{"compound": "tetragonal NaHTe", "space_group": "P4/nmm", "method": "rev-vdW-DF2", "volume per atom [Å³ per atom]": 26}
{"compound": "hexagonal RaO", "space_group": "P6_3mc", "method": "HSEsol", "volume per atom [Å³ per atom]": 27}